Within DFT-r2SCAN, K2RuCl2F4 [C2/m, monoclinic] is found to have a formation energy of -2.2 eV per atom.

Ti<sub>3</sub>Au<sub>4</sub>Al<sub>2</sub> [P-3m1] was studied in DFT-r2SCAN (remark: metallic, and in good metals electrons carry most of the heat), where its bulk over shear modulus equals 4.70, its longitudinal sound speed equals 4.12 km/s, its transverse sound speed equals 1.68 km/s, its mean sound speed equals 1.90 km/s, its Debye temperature equals 221 K and its minimum lattice thermal conductivity equals 0.64 W/(m K).

Within DFT-r2SCAN, Na<sub>3</sub>In<sub>3</sub>SnO<sub>8</sub> [R-3m] is found to have an electrons per atom (filled shells, In 5s) of 0.6, a band centre from the valence band top (filled shells, In 5s) of -4.11 eV, an electrons per atom (filled shells, In 5p) of 0.7, a band centre from the valence band top (filled shells, In 5p) of -2.44 eV, an electrons per atom (filled shells, Sn 5s) of 0.7 and a band centre from the valence band top (filled shells, Sn 5s) of -5.40 eV.

Ti<sub>6</sub>Rh<sub>2</sub>Al [C2/m] was studied in DFT-r2SCAN, where its volume equals 16 Å³ per atom.

Ta<sub>8</sub>Ru [I4/mmm] was studied in DFT-r2SCAN, where its formation energy equals -0.1 eV per atom.

CsCu2Sc3Te6 [C2/m] was studied in r2SCAN+rVV10, where its electrons per atom (filled shells, Cs 5p) equals 6.0, its band centre from the valence band top (filled shells, Cs 5p) equals -9.51 eV, its electrons per atom (filled shells, Cu 3d) equals 9.8, its band centre from the valence band top (filled shells, Cu 3d) equals -2.78 eV, its electrons per atom (filled shells, Sc 3d) equals 1.7 and its band centre from the valence band top (filled shells, Sc 3d) equals -2.80 eV.

Within DFT-r2SCAN, Cu<sub>2</sub>Au<sub>7</sub>Al<sub>2</sub> [C2/m] is found to have a field gradient Vzz (Cu) of 1.33 ×10²¹ V/m², a field gradient's asymmetry (Cu) of 0.55, a quadrupole coupling size (Cu) of 7.08 MHz, a highest NQR line (Cu) of 3.71 MHz, a field gradient Vzz (Al) of -1.17 ×10²¹ V/m² and a field gradient's asymmetry (Al) of 0.27.

Within DFT-r2SCAN, Ba2In3GaAl4 [P-4m2] is found to have an electrons per atom (filled shells, Ba 5p) of 5.9, a band centre from the Fermi level (filled shells, Ba 5p) of -13.93 eV, an electrons per atom (filled shells, In 5s) of 1.1, a band centre from the Fermi level (filled shells, In 5s) of -6.11 eV, an electrons per atom (filled shells, In 5p) of 2.5 and a band centre from the Fermi level (filled shells, In 5p) of -2.87 eV.

Within DFT-r2SCAN, Ca<sub>2</sub>RuPt<sub>3</sub>Ge<sub>4</sub> [P-4m2] is found to have a nearest neighbours (Pt–Ge) of 2.49 Å, a nearest neighbours (Ru–Ge) of 2.49 Å and a nearest neighbours (Ca–Pt) of 3.22 Å.

CsRbPbF<sub>6</sub> [P312] was studied in DFT-r2SCAN, where its mean Bader charge (Cs) equals 0.95 e, its mean Bader charge (Rb) equals 0.92 e, its mean Bader charge (Pb) equals 2.48 e and its mean Bader charge (F) equals -0.73 e.

AgIn3Sn2S8 [R3m] was studied in DFT-r2SCAN, where its volume equals 24 Å³ per atom.

Within DFT-r2SCAN, Y3Cu4Si4 [Immm] is found to have an interband ε2 (3 eV) of 10 and an interband ε2 (5 eV) of 9.9.